{"formula": "La-Au-Ga compound La₄AuGa", "sg": "P4/mmm, no. 123", "xc": "r²SCAN", "density of states N(E) averaged over approximately EF ± 0.2 eV [states/eV per atom]": 1.126, "Drude plasma energy ħω_p averaged over directions [eV]": 3.569, "Drude plasma frequency for light polarized in the basal plane [eV]": 3.867, "Drude plasma frequency for light polarized along c [eV]": 2.882, "product of resistivity and electron mean free path, averaged over directions [10⁻¹⁶ Ω m²]": 14.46, "product of resistivity and electron mean free path in the ab plane [10⁻¹⁶ Ω m²]": 12.42}
{"formula": "Hf₃S₂SeTe₃", "sg": "R3, no. 146", "case": "(0001) in-plane biaxial strain of -2%", "xc": "mBEEF", "density of states N(E) averaged over approximately EF ± 0.2 eV [states/eV per atom]": 0.185}
{"formula": "MnPd5P", "sg": "P4/mmm", "xc": "AM05", "density of states N(E) averaged over approximately EF ± 0.2 eV [states/eV per atom]": 0.288, "electron spin polarization in an energy window around EF [%]": 47.74, "maximum site-projected spin moment [Bohr magnetons]": 3.893}
{"formula": "Ta-Nb-Al compound TaNb₂Al", "sg": "P4/mmm, no. 123", "xc": "optB88-vdW", "density of states N(E) averaged over approximately EF ± 0.2 eV [states/eV per atom]": 0.659}
{"formula": "W-Mo compound W₅Mo", "sg": "P4/mmm, no. 123", "case": "in the Nb₅Mo lattice", "xc": "r²SCAN", "density of states N(E) averaged over approximately EF ± 0.2 eV [states/eV per atom]": 0.467, "Drude plasma energy ħω_p averaged over directions [eV]": 6.437, "Drude plasma frequency for light polarized in the basal plane [eV]": 6.474, "Drude plasma frequency for light polarized along c [eV]": 6.364, "product of resistivity and electron mean free path, averaged over directions [10⁻¹⁶ Ω m²]": 10.19, "product of resistivity and electron mean free path in the ab plane [10⁻¹⁶ Ω m²]": 10.19}
{"formula": "titanium tungsten antimonide Ti₅WSb₂", "sg": "P4̄m2, no. 115", "xc": "HSE06", "remark": "doubtful: the average over energy may be far from the value at the Fermi level itself, and can even change the other way", "density of states N(E) averaged over approximately EF ± 0.2 eV [states/eV per atom]": 1.000}
{"formula": "yttrium aluminum carbide Y₆Al₂C", "sg": "Fm3̄m, no. 225", "case": "in the Y₆Al₂O lattice", "xc": "WC", "density of states N(E) averaged over approximately EF ± 0.2 eV [states/eV per atom]": 0.652}
{"formula": "Cu-In-Pd compound CuInPd", "sg": "P2₁/m, no. 11", "xc": "GGA-PBEsol", "density of states N(E) averaged over approximately EF ± 0.2 eV [states/eV per atom]": 0.273, "Voigt–Reuss–Hill shear modulus [GPa]": 46.21, "isotropic Young's modulus in the Voigt–Reuss–Hill (VRH) scheme [GPa]": 125.1, "Drude plasma energy ħω_p averaged over directions [eV]": 7.358, "product of resistivity and electron mean free path, averaged over directions [10⁻¹⁶ Ω m²]": 9.932, "polycrystalline Poisson's ratio ν (Hill average)": 0.354}
{"formula": "Pb-Sn compound Pb₇Sn₃", "sg": "C2/m, no. 12", "case": "(001) in-plane biaxial strain of +1%", "xc": "GGA-PBEsol", "density of states N(E) averaged over approximately EF ± 0.2 eV [states/eV per atom]": 0.495, "strain energy [meV atom⁻¹]": 1.450, "mean in-plane stress σ∥ (positive = tensile) [GPa]": 0.791}
{"formula": "Nb2Cr3Mo", "sg": "R-3m", "case": "-1% biaxial strain in the (0001) plane", "xc": "GGA-PBEsol", "density of states N(E) averaged over approximately EF ± 0.2 eV [states/eV per atom]": 1.179, "strain energy [meV atom⁻¹]": 2.294, "mean in-plane stress σ∥ (positive = tensile) [GPa]": -2.868}
{"formula": "Ca-La-Au-Ga compound CaLaAuGa", "sg": "F4̄3m, no. 216", "xc": "HSEsol", "density of states N(E) averaged over approximately EF ± 0.2 eV [states/eV per atom]": 0.509, "average Fermi velocity [10⁵ m/s]": 5.885, "Voigt–Reuss–Hill shear modulus [GPa]": 24.89, "isotropic Young's modulus in the Voigt–Reuss–Hill (VRH) scheme [GPa]": 65.55, "second-order elastic constant C11 [GPa]": 79.83, "second-order elastic constant C12 [GPa]": 49.65}
{"formula": "BaAuInGe2", "sg": "I-4m2", "case": "on the lattice of BaAuAgGe2", "xc": "LDA", "density of states N(E) averaged over approximately EF ± 0.2 eV [states/eV per atom]": 0.238}
{"formula": "Pt-Cu compound PtCu₃", "sg": "P6₃/mmc, no. 194", "xc": "revTPSS", "density of states N(E) averaged over approximately EF ± 0.2 eV [states/eV per atom]": 0.370}
{"formula": "Hf-Al compound Hf₂Al", "sg": "I4/mmm, no. 139", "xc": "HISS+SOC", "density of states N(E) averaged over approximately EF ± 0.2 eV [states/eV per atom]": 0.297, "average Fermi velocity [10⁵ m/s]": 7.652}
{"formula": "Nb-Pd-Al compound NbPd₂Al", "sg": "P4/mmm, no. 123", "xc": "LDA", "density of states N(E) averaged over approximately EF ± 0.2 eV [states/eV per atom]": 0.577, "average Fermi velocity [10⁵ m/s]": 4.788, "Voigt–Reuss–Hill shear modulus [GPa]": 84.71, "isotropic Young's modulus in the Voigt–Reuss–Hill (VRH) scheme [GPa]": 223.9, "second-order elastic constant C11 [GPa]": 315.1, "second-order elastic constant C12 [GPa]": 127.5}
{"formula": "Hf2VS3Se3", "sg": "R3", "xc": "rVV10", "density of states N(E) averaged over approximately EF ± 0.2 eV [states/eV per atom]": 0.524, "electron spin polarization in an energy window around EF [%]": 87.04, "maximum site-projected spin moment [Bohr magnetons]": 1.212}
{"formula": "yttrium zinc silicide YZn₂Si₂", "sg": "C2/m, no. 12", "xc": "LDA+SOC", "density of states N(E) averaged over approximately EF ± 0.2 eV [states/eV per atom]": 0.331}
{"formula": "Ni-Cu-Pb compound NiCuPb₂", "sg": "P3̄m1, no. 164", "case": "in the NiCuSb₂ lattice", "xc": "GAM", "density of states N(E) averaged over approximately EF ± 0.2 eV [states/eV per atom]": 0.468, "average Fermi velocity [10⁵ m/s]": 8.146}
{"formula": "Zn-Cu compound ZnCu₂", "sg": "Fd3̄m, no. 227", "xc": "LDA+SOC", "density of states N(E) averaged over approximately EF ± 0.2 eV [states/eV per atom]": 0.364}
{"formula": "CuGeAsSe", "sg": "R3m, no. 160", "xc": "GGA-PBEsol", "density of states N(E) averaged over approximately EF ± 0.2 eV [states/eV per atom]": 0.165, "average Fermi velocity [10⁵ m/s]": 4.401, "Voigt–Reuss–Hill shear modulus [GPa]": 28.12, "isotropic Young's modulus in the Voigt–Reuss–Hill (VRH) scheme [GPa]": 74.66, "second-order elastic constant C11 [GPa]": 109.5, "second-order elastic constant C12 [GPa]": 61.48}
{"formula": "nickel monotelluride", "sg": "R3̄m, no. 166", "case": "uniaxial strain ∥ [11̄00]: +2%, transverse dimensions constant", "xc": "rVV10", "density of states N(E) averaged over approximately EF ± 0.2 eV [states/eV per atom]": 0.771, "average Fermi velocity [10⁵ m/s]": 4.485, "strain energy [meV atom⁻¹]": 2.413, "uniaxial stress σ (positive in tension) [GPa]": 1.611}
{"formula": "Ti-Ir-Ni-Al compound Ti₃Ir₂NiAl₃", "sg": "P6̄2m, no. 189", "xc": "GGA-PBEsol", "density of states N(E) averaged over approximately EF ± 0.2 eV [states/eV per atom]": 0.389, "Voigt–Reuss–Hill shear modulus [GPa]": 90.61, "isotropic Young's modulus in the Voigt–Reuss–Hill (VRH) scheme [GPa]": 233.3, "second-order elastic constant C11 [GPa]": 306.4, "second-order elastic constant C12 [GPa]": 137.8, "second-order elastic constant C13 [GPa]": 125.0}
{"formula": "BaMgAg2In", "sg": "I-4m2", "xc": "SCAN", "density of states N(E) averaged over approximately EF ± 0.2 eV [states/eV per atom]": 0.564}
{"formula": "Sc3YO", "sg": "Pm-3m", "case": "at 0.5 GPa", "xc": "HSE06", "density of states N(E) averaged over approximately EF ± 0.2 eV [states/eV per atom]": 1.356}
{"formula": "Cu₃AsTe₄", "sg": "I4̄2m, no. 121", "case": "uniaxial [100] strain of +2%", "xc": "GGA-PBEsol", "density of states N(E) averaged over approximately EF ± 0.2 eV [states/eV per atom]": 0.385, "strain energy [meV atom⁻¹]": 1.331, "uniaxial stress σ (positive in tension) [GPa]": 0.814}
{"formula": "W₂GeC", "sg": "P6₃/mmc, no. 194", "case": "in the Nb₂GeC lattice", "xc": "LDA", "density of states N(E) averaged over approximately EF ± 0.2 eV [states/eV per atom]": 0.561}
{"formula": "Sn₃Si₆C", "sg": "Imm2, no. 44", "case": "P = 4 GPa", "xc": "HSE03", "density of states N(E) averaged over approximately EF ± 0.2 eV [states/eV per atom]": 0.103}
{"formula": "Mn3Ge", "sg": "I4/mmm", "case": "-0.5% biaxial strain in the (100) plane", "xc": "EV93", "remark": "not the ground state", "density of states N(E) averaged over approximately EF ± 0.2 eV [states/eV per atom]": 0.545, "average Fermi velocity [10⁵ m/s]": 3.022, "electron spin polarization in an energy window around EF [%]": -29.95, "maximum site-projected spin moment [Bohr magnetons]": 1.981, "experiment": "unstrained Mn3Ge (D0_22, I4/mmm): ordered moment 3.4 μB (for Mn, 298 K, composition Mn3.4Ge, site I)"}
{"formula": "scandium sulfide Sc₃S₄", "sg": "I4/mmm, no. 139", "xc": "BEEF-vdW", "density of states N(E) averaged over approximately EF ± 0.2 eV [states/eV per atom]": 0.303}
{"formula": "lutetium sulfide Lu₄S", "sg": "R3̄m, no. 166", "xc": "HSE06", "density of states N(E) averaged over approximately EF ± 0.2 eV [states/eV per atom]": 0.880}
{"formula": "niobium(II) sulfide", "sg": "P6̄m2, no. 187", "xc": "LDA", "density of states N(E) averaged over approximately EF ± 0.2 eV [states/eV per atom]": 0.604, "average Fermi velocity [10⁵ m/s]": 5.767}
{"formula": "Mo3CuAl4", "sg": "P4/mmm", "xc": "HSE06", "density of states N(E) averaged over approximately EF ± 0.2 eV [states/eV per atom]": 0.442}